First-principles data

According to r2SCAN+U, kieserite-type MnSeO4·H2O has a mean Bader atomic volume of manganese of 10.1 Å3, a mean Bader atomic volume of hydrogen of 1.7 Å3, a mean Bader atomic volume of selenium of 8.2 Å3 and a mean Bader atomic volume of oxygen of 16.4 Å3. At the DFT-r2SCAN level, Pt2AuAl4 (space group C2/m, No. 12) shows a mean Bader atomic volume of platinum of 32.3 Å3, a mean Bader atomic volume of gold of 28.0 Å3 and a mean Bader atomic volume of aluminum of 6.9 Å3. At the r2SCAN+U level, Na4CoAuO5 (space group Cmcm, No. 63) shows a mean Bader atomic volume of sodium of 8.5 Å3, a mean Bader atomic volume of cobalt of 9.3 Å3, a mean Bader atomic volume of gold of 20.8 Å3 and a mean Bader atomic volume of oxygen of 15.6 Å3. At the DFT-r2SCAN level, YAcCu2Ge2 (space group P-3m1, No. 164) shows a mean Bader atomic volume of yttrium of 15.4 Å3, a mean Bader atomic volume of actinium of 26.2 Å3, a mean Bader atomic volume of copper of 17.7 Å3 and a mean Bader atomic volume of germanium of 25.6 Å3. According to r2SCAN+U+rVV10, (H3O)FeMo2O8·2H2O (space group P1, No. 1) has a mean Bader atomic volume of iron of 7.5 Å3, a mean Bader atomic volume of molybdenum of 11.0 Å3, a mean Bader atomic volume of oxygen of 16.0 Å3 and a mean Bader atomic volume of hydrogen of 1.6 Å3. According to DFT-r2SCAN, Y4Nb2Zn3C3 (space group C2/c, No. 15) has a mean Bader atomic volume of yttrium of 15.9 Å3, a mean Bader atomic volume of niobium of 15.4 Å3, a mean Bader atomic volume of zinc of 25.2 Å3 and a mean Bader atomic volume of carbon of 16.3 Å3. At the DFT-r2SCAN level, YbCuBi (space group P63mc, No. 186) shows a mean Bader atomic volume of ytterbium of 17.4 Å3, a mean Bader atomic volume of copper of 18.2 Å3 and a mean Bader atomic volume of bismuth of 33.8 Å3. At the DFT-r2SCAN level, IrPt2Al3 (space group P4/mmm) shows a mean Bader atomic volume of iridium of 23.7 Å3, a mean Bader atomic volume of platinum of 23.3 Å3 and a mean Bader atomic volume of aluminum of 4.8 Å3. At the DFT-r2SCAN level, Cu4GaSn (space group Cmcm, No. 63) shows a mean Bader atomic volume of copper of 12.6 Å3, a mean Bader atomic volume of gallium of 13.8 Å3 and a mean Bader atomic volume of tin of 21.2 Å3. At the r2SCAN+rVV10 level, MgCdTe2 (space group Pmc21, No. 26) shows a mean Bader atomic volume of magnesium of 7.6 Å3, a mean Bader atomic volume of cadmium of 24.3 Å3 and a mean Bader atomic volume of tellurium of 52.0 Å3. According to DFT-r2SCAN, ScAgGe (space group P-6m2) has a mean Bader atomic volume of scandium of 11.9 Å3, a mean Bader atomic volume of silver of 22.1 Å3 and a mean Bader atomic volume of germanium of 22.3 Å3. According to DFT-r2SCAN, Sc11Fe4 (space group Fm-3m, No. 225) has a mean Bader atomic volume of scandium of 14.3 Å3 and a mean Bader atomic volume of iron of 35.7 Å3. According to r2SCAN+U, Na2CuSi4O10 (space group P-1, No. 2) has a mean Bader atomic volume of sodium of 8.9 Å3, a mean Bader atomic volume of copper of 11.6 Å3, a mean Bader atomic volume of silicon of 2.8 Å3 and a mean Bader atomic volume of oxygen of 17.0 Å3. According to r2SCAN+rVV10, K2YGaBr6 (space group R3) has a mean Bader atomic volume of potassium of 22.7 Å3, a mean Bader atomic volume of yttrium of 14.7 Å3, a mean Bader atomic volume of gallium of 23.5 Å3 and a mean Bader atomic volume of bromine of 42.9 Å3. At the r2SCAN+U level, SrCaTiNbO6 (space group F-43m, No. 216) shows a mean Bader atomic volume of strontium of 15.8 Å3, a mean Bader atomic volume of calcium of 12.9 Å3, a mean Bader atomic volume of titanium of 6.9 Å3, a mean Bader atomic volume of niobium of 9.1 Å3 and a mean Bader atomic volume of oxygen of 13.1 Å3. According to DFT-r2SCAN, Sr4InGa2 (space group R-3m, No. 166) has a mean Bader atomic volume of strontium of 24.5 Å3, a mean Bader atomic volume of indium of 40.7 Å3 and a mean Bader atomic volume of gallium of 52.4 Å3. According to DFT-r2SCAN, NbRuGe (space group Pnma, No. 62) has a mean Bader atomic volume of niobium of 14.3 Å3, a mean Bader atomic volume of ruthenium of 17.1 Å3 and a mean Bader atomic volume of germanium of 15.1 Å3. According to DFT-r2SCAN, Mg2NiRh (space group P4/mmm, No. 123) has a mean Bader atomic volume of magnesium of 5.2 Å3, a mean Bader atomic volume of nickel of 21.6 Å3 and a mean Bader atomic volume of rhodium of 24.9 Å3. According to DFT-r2SCAN, Sr2CaAl2P4 (space group C2/m, No. 12) has a mean Bader atomic volume of strontium of 20.2 Å3, a mean Bader atomic volume of calcium of 13.2 Å3, a mean Bader atomic volume of aluminum of 6.5 Å3 and a mean Bader atomic volume of phosphorus of 35.9 Å3. According to DFT-r2SCAN, Sr3Rh2Ga2 (space group Pbcm, No. 57) has a mean Bader atomic volume of strontium of 20.9 Å3, a mean Bader atomic volume of rhodium of 28.9 Å3 and a mean Bader atomic volume of gallium of 27.0 Å3. According to r2SCAN+U, SrFeIrO5 (space group P-1, No. 2) has a mean Bader atomic volume of strontium of 16.4 Å3, a mean Bader atomic volume of iron of 9.8 Å3, a mean Bader atomic volume of iridium of 11.3 Å3 and a mean Bader atomic volume of oxygen of 13.4 Å3. At the DFT-r2SCAN level, 3C-SiC shows a mean Bader atomic volume of silicon of 4.3 Å3 and a mean Bader atomic volume of carbon of 16.4 Å3. According to DFT-r2SCAN, Ba2MoO5 (space group I4mm, No. 107) has a mean Bader atomic volume of barium of 25.3 Å3, a mean Bader atomic volume of molybdenum of 9.9 Å3 and a mean Bader atomic volume of oxygen of 16.4 Å3. According to DFT-r2SCAN, chursinite (Hg3AsO4) has a mean Bader atomic volume of mercury of 24.2 Å3, a mean Bader atomic volume of arsenic of 7.9 Å3 and a mean Bader atomic volume of oxygen of 14.8 Å3.